Simulation summary

Compound, Space group, Case, Functional, Result
dyscrasite (Ag3Sb), Pmm2, +0.8% uniaxial strain along [100], PBEsol, density of states within about 0.2 eV of the Fermi energy 0.275 states/eV per atom; average band velocity magnitude at EF 9.261 10⁵ m/s; strain energy 0.278 meV per atom; axial stress under uniaxial loading (tensile positive) 0.514 GPa
WVSe4, P-6m2, -, rev-vdW-DF2, density of states within about 0.2 eV of the Fermi energy 0.273 states/eV per atom; degree of spin polarisation around EF -29.22 %; largest single-site spin moment (m_max) 0.838 Bohr magnetons